Calculated properties

the gas-phase abstraction Al(CH3CH(CH3)O)(CH3)2 + H → Al(CH3C(CH3)O)(CH3)2 + H2
functional: ωB97M-V//ωB97X-D3(BJ)
κ_Eckart (highest TS, 100 °C): 1.2
κ_Eckart (highest TS, 200 °C): 1.1
κ_Eckart (highest TS, 300 °C): 1.1
κ_Eckart (highest TS, 400 °C): 1.1

reaction Ir(CH2CHCHCH2)(Cp)* → Ir(Cp)* + CH2CHCHCH2* on Ir(111) precovered with 7.4 O per nm², 1.61 nm² surface supercell
functional: RPBE//rev-vdW-DF2
remark: DFT didn't follow the whole path
transition-state level on the energy profile, with the gas-phase reactant as zero: 1.39 eV

single W adatom on Mo(110) with Ga in a quarter of its top layer
functional: r2SCAN+rVV10
remark: the added element's arrangement is assumed
shortest distance to an Mo atom at the most stable adsorption site: 2.39 Å
zad − z_top(clean) at the lowest-energy site: 1.55 Å
Bader charge q in the most favorable site: -0.16 e
size of the adatom's Hirshfeld spin moment at its lowest-energy binding site: 0.00 μB

amorphous-phase ZrSiO4, reaction Si-O + H2 → Si-H + H-O of one molecule with one Si-O bond, attack on Si bonded to 4 O, cleaving one typical 1.64 Å bond to O that bridges 2 Si at 120°
functional: PBE0-D3(BJ) on r2SCAN+rVV10 geometries
remark: a learned potential made the glass
computed supercell bandgap at the Γ point prior to insertion of the molecule: 6.26 eV
computed band gap Eg of the simulation cell (Γ point, pre-reactive complex): 6.25 eV
computed Γ–Γ gap of the periodic cell in the product configuration: 6.27 eV

pristine monoclinic WO3(001), etch step CHF3(g) → CHF2 (on 1 O) + F (on 1 W) (CHF3 breaking its C-F bond), surface unit cell of 1.08 nm²
functional: transition-state theory on RPBE//r2SCAN+rVV10
remark: not checked against measurements; a lower path may exist
log10 of the rate of passing over the activation barrier in s⁻¹ per available site, gas reactant at 1 Torr, 25 °C: -35.9
log10 of the rate of passing over the activation barrier in s⁻¹ per available site, gas reactant at 1 Torr, 250 °C: -20.0
log10 of the rate of passing over the activation barrier in s⁻¹ per available site, gas reactant at 1 Torr, 600 °C: -11.4

a single W adatom on one layer of pseudomorphic Zn on Cu(100)
functional: transition-state theory on PBEsol with r2SCAN+rVV10's prefactor
remark: not checked against measurements; the adatom is metastable, as it's lower once it enters or rearranges the surface; functionals disagree on its spin; the added element's arrangement is assumed; the prefactor is assumed, and may be tenfold off; only a scale, as the barrier is under 3 kT
adatom-surface atom exchange rate per path at 400 °C: 1.8e+11 s⁻¹

hydroxylated α-cristobalite SiO2(101) (single silanols, 4.9 OH/nm²), band of the Mo-O stretch of O bonded to Mo and Si (mixed with the Si-O stretch of O bonded to Mo and Si; one mode per cell) at the reacting site after the step O-MoCl4* + AlMe3 → O-MoMeCl3* + AlMe2Cl (earlier: MoCl5 binds at O-H and loses Cl as HCl), 1.6 nm² supercell
functional: GGA-PBEsol
remark: the product may have lower forms
mean bond distance of the stretching bonds: 1.797 Å

NbSi2 (P6222), dissolved Ga, rich limits set by the pure elements or spontaneous vacancies, ignoring other compounds
functional: PBEsol on r2SCAN geometries
remark: not checked against measurements
activation energy for interstitial diffusion at equilibrium under Nb-rich conditions, referenced to the most stable site: 4.60 eV
activation energy for interstitial diffusion at equilibrium under Si-rich conditions, referenced to the most stable site: 3.61 eV

quartz-type germania, point defect Ru_i, lowest-energy state along the hop path
functional: r2SCAN meta-GGA
remark: not checked against measurements
V_rel (q = +1, EF = VBM): 12.3 Å3
trace of the relaxation volume tensor for q = +1, EF at the CBM: 19.0 Å3

SiH4* + Br* → SiH3* + HBr* step on Sc/Si-terminated ScSi(010) in the c < a < b axis setting
functional: optB88-vdW//rev-vdW-DF2
remark: the same calculation in rev-vdW-DF2 missed its lab check
activation barrier with respect to the separately adsorbed reactants: 2.56 eV

Si(111):Cl with one Cl per top Si, etch step F(g) → F (on the site's own Si), with none of the surface's bonds parted (the first reaction of F• near the Si-Si back bond of (*Si)3SiCl), surface unit cell of 1.15 nm²
functional: r2SCAN+rVV10
remark: its electronic state is in doubt
length of the newly formed Si-F bond in the product: 1.65 Å

NiPr2⁻ formation from WF5(NiPr2) by gas-phase DEA with loss of neutral WF5
functional: ωB97M-V//ωB97X-D3(BJ)
remark: not checked against measurements
thermochemical threshold Eth(0 K): 2.17 eV

a-InZnO (In:Zn = 2:1), O atom (neighbours In at 2.03 Å (which has 6 O), In at 2.07 Å (6 O), In at 2.13 Å (6 O)), melt-quench model no. 1, without defects, 1 eV smearing, energy calibration from the experimental ZnO peak position
functional: r2SCAN with a full core hole
remark: not checked against measurements; a learned potential made the glass
O K-edge absorption intensity at the top of peak 1 of 3 (as a cross section): 1.02 Mb
oxygen K-edge photoabsorption cross section at peak 2 of 3: 0.70 Mb
maximum cross-section of the 3rd of 3 peaks in the O K-edge absorption spectrum: 0.56 Mb

zinc-blende silicon carbide, point defect Mo_Si, 3C polytype, charge +1, spin 1/2, about D2d symmetry, nucleus: Mo with 4 C at 1.98 Å, part of the defect and with the most spin
functional: r2SCAN on HSE06 geometries
remark: not checked against measurements
CQ(⁹⁵Mo): -4.93 MHz

splitting of surface-bound CH3CH2I into surface-bound C2H5 and I on the rhodium (111) surface already carrying 1.9 cyclopentadienyl ligands per square nanometer, 1.57 nm² surface supercell
functional: harmonic transition-state theory on optB88-vdW//rev-vdW-DF2
remark: the same calculation in rev-vdW-DF2 missed its lab check on clean surfaces' barriers; any barrier to entering the layer is left out
log₁₀ of the reaction probability per gas-surface collision at 300 °C, without blocking by the layer: 0.0

Si-H bond cleavage in SiH2(GeH3)-H (SiGe cluster model) by aqueous NH2O⁻, extra explicit waters: 3, etchant: 1 M, mechanism: associative
functional: ωB97M-V/SMD//B3LYP-D4
remark: this method missed its lab check
electronic energy of the entrance-channel complex relative to the separated-reactant asymptote: -23.1 kJ/mol
electronic energy of the adduct intermediate relative to the separated reactants: -48.7 kJ/mol
electronic energy of TS2 (Si–H bond cleavage and H transfer) relative to separated reactants: 22.3 kJ/mol
electronic energy change from the isolated reactants to the product complex: -96.2 kJ/mol

bare Al(111), surface Al atom (bonded to 6 Al, and to F of the adsorbate; 0.4 Å above the adsorbate-free surface's top heavy atom) beside reacted hexafluorobutadiene (split into 2 × F (on Al) and C4F4 (on Al)), coverage 0.91 per nm²
functional: PBEsol ΔSCF on r2SCAN+rVV10 geometries
remark: its lab check passed, but had no case like this; other products may be lower
Al 2p3/2 binding energy (referenced to the Fermi level, calibrated to one measured line): 72.87 eV
XPS chemical shift of Al 2p3/2 from the substrate component: 0.23 eV

F2 on a free-standing WS2 monolayer, adsorbed without dissociation, 0.72/nm²
functional: rev-vdW-DF2//r2SCAN+rVV10
remark: not checked against measurements; at best metastable, as a reacted form is lower in r2SCAN+rVV10
adsorption energy (negative if bound): -0.10 eV

gaseous GaMe2(iPr-amd), name: (N,N'-diisopropylacetamidinato)dimethylgallium
functional: G0W0@ωB97X-D3(BJ)//ωB97X-D3(BJ)
remark: not checked against measurements
vertical ionization energy from occupied level 26 (counted from the HOMO, degenerate levels as one): 24.4 eV
vertical ionization energy from occupied level 27 (counted from the HOMO, degenerate levels as one): 24.5 eV
vertical ionization energy from occupied level 28 (counted from the HOMO, degenerate levels as one): 25.1 eV
vertical ionization energy from occupied level 29 (counted from the HOMO, degenerate levels as one): 26.8 eV
vertical ionization energy from occupied level 30 (counted from the HOMO, degenerate levels as one): 29.2 eV

amorphous InGaZnO4 generated with a cooling rate of 270 K/ps, metal atom (of those within 4 Å) whose 1s level changes most at interstitial H (charge +1)
functional: LAK ΔSCF on r2SCAN geometries
remark: not checked against measurements; a learned potential made the glass; without the cell's charged background, about 0.2 eV higher per unit of positive charge; most sites include a lasting rearrangement of the glass
In 3d BE shift vs. the defect-free film's In mean (average of 9 In sites): 0.27 eV
In 3d BE shift vs. the defect-free film's In mean (lowest of 9 In sites): -0.04 eV
XPS binding-energy shift of In 3d from the indium average in the defect-free film (highest value among 9 sites where the probed atom is In): 0.75 eV
average In 3d chemical shift for indium bonded to 5 O (4 sites, relative to the mean indium binding energy in the defect-free film): 0.39 eV

gas-phase dissociation MgH(NEt2)⁺ → MgH⁺ + NEt2
functional: ωB97M-V//ωB97X-D3(BJ)
remark: not checked against measurements
energy of dissociation at 0 K: 2.84 eV

bare Ru(10-10) surface, ordered monolayer of the thiol C8H18S (R-SH → RS* + ½ H2, R = octyl)
functional: r2SCAN+rVV10 on rev-vdW-DF2 geometries
remark: not checked against measurements; a small difference, which magnifies errors
differential reaction energy per molecule from 3.49 to 4.36 molecules/nm² (negative = favorable): -3.1 eV

ditantalum nitride (P-31m), W interstitial migration
functional: HSE06 on r2SCAN geometries
remark: not checked against measurements; a hybrid on so coarse a k-mesh is unreliable in a metal
Em in the (001) plane: 2.20 eV

bare RuAl(110) surface, ordered monolayer of the amine C18H39N (R-NH2 → RNH2*, R = octadecyl)
functional: r2SCAN+rVV10 on rev-vdW-DF2 geometries
remark: this kind of calculation missed its lab check; r2SCAN+rVV10's magnetism here may be an artefact
molecular areal density of lowest energy per molecule (candidates 3.19, 3.99 and 5.32): 3.19 molecules/nm²

polar o-phase (Pca21) Hf0.5Zr0.5O2 (001) film with 6 layers of metal ions and vacuum on both sides, polar axis c, Hf and Zr in alternate planes, 1×2 cell, with 2 × (OH⁻ added on the positive face and H⁺ added on the negative face), doped with 1 Y for Hf and 1 interstitial H per 53 Å² cell, dopants in the middle layers
functional: r2SCAN+rVV10
remark: not checked against measurements
site-averaged yttrium effective coordination number: 6.7
average Y bond length: 2.273 Å
⟨q_Bader⟩ of Y: 2.25 e
distance between the closest pair of Y and H atoms: 2.85 Å
bond-vector change averaged over bonds far from the dopants: 0.04 Å

gaseous TeOF, name: fluorooxotellurium
functional: binary-encounter-Bethe (BEB) theory on G0W0 levels//ωB97X-D3(BJ)
remark: not checked against measurements
electron energy at the ionization cross section maximum: 84 eV

homogeneous gas reaction NbF5 + GeH3 → NbF4 + GeH3F (abstraction route)
functional: transition-state theory with Eckart tunneling on PW6B95-D3(BJ)//ωB97X-D3(BJ)
remark: not checked against measurements
decadic logarithm of the reaction rate constant in cm³ per molecule per second at 100 °C in the high-pressure limit: -14.4
decadic logarithm of the reaction rate constant in cm³ per molecule per second at 200 °C in the high-pressure limit: -14.2
decadic logarithm of the reaction rate constant in cm³ per molecule per second at 300 °C in the high-pressure limit: -14.0
decadic logarithm of the reaction rate constant in cm³ per molecule per second at 400 °C in the high-pressure limit: -13.9

a-InZnO (In:Zn = 5:1), Zn atom (bonded to 5 O; to 4 O without the defect; 2.47 Å from the defect) at interstitial H (charge -1; as a hydroxyl; nearest metals In at 2.4 Å, Zn at 2.5 Å, In at 2.7 Å, In at 2.9 Å and In at 2.9 Å)
functional: HSE06 on r2SCAN geometries
remark: such values missed their lab check; a learned potential made the glass; it may ionize in a larger cell; metals trap two of the electrons, and in HSE06 such forms are almost never as stable as charge +1
⁶⁷Zn NMR quadrupolar coupling parameter C_Q: -21.2 MHz

Ni2Al3 (P-3m1), (10-10) cleavage, D513 structure, cut between atomic planes 1.16 Å apart, with Al outermost on one side and Ni and Al on the other, reconstructed in a cell of 6.30 × 6.30 Å at 101°
functional: RPBE on rescaled r2SCAN geometries
remark: not checked against measurements
relaxed work of separation W_sep for the lowest-energy structure found with r2SCAN (both surfaces combined): 3.21 J m-2

aqueous cleavage of the Si-O bond of SiF-O at a corner of the cage Si4O6, whose other corners bear H (a cluster model of SiO2) by water (helped by H3PO4), extra explicit waters: 3, etchant: 1 M, mechanism: associative
functional: LC-ωPBE-D3(BJ)/SMD//B3LYP-D4
remark: this method missed its lab check
Gibbs free energy of activation ΔG‡ at 25 °C for the greatest climb from the reactants or any previously reached minimum: 33.8 kJ/mol
log10 k (Eyring, per bond, k in s⁻¹, 25 °C, 1 M etchant): 6.9

bare GaSb(110), etch step *GaF + HF(g) → *GaF-F + H (on 1 Sb), where F is shared with Ga (HF splitting its H-F bond; once the site has reacted with 1 HF), 1.58 nm² cell
functional: transition-state theory on RPBE//r2SCAN+rVV10
remark: not checked against measurements
log₁₀[r(1 Torr, 250 °C)/s⁻¹] for reaction from the gas phase (r per free site): -0.6
log₁₀[r(1 Torr, 600 °C)/s⁻¹] for reaction from the gas phase (r per free site): 0.7
log10 of the rate constant in s⁻¹ for passage from the adsorbed state through the TS at 25 °C: 1.7
log10 of the rate constant in s⁻¹ for passage from the adsorbed state through the TS at 250 °C: 6.5
log10 of the rate constant in s⁻¹ for passage from the adsorbed state through the TS at 600 °C: 9.1

atomic oxygen occupying a subsurface interstice of cobalt/silicon-terminated CoSi2(110), O coverage 9.9 atoms/nm² (8 per cell), most weakly bound atom at its most stable subsurface site within 2.15 Å of the surface, the rest staying adsorbed
functional: RPBE on rescaled rev-vdW-DF2 geometries
remark: the same calculation in rev-vdW-DF2 missed its lab check on pure metals; metastable, as a structure with a displaced host atom lies lower
ΔE vs. O(ads): 1.19 eV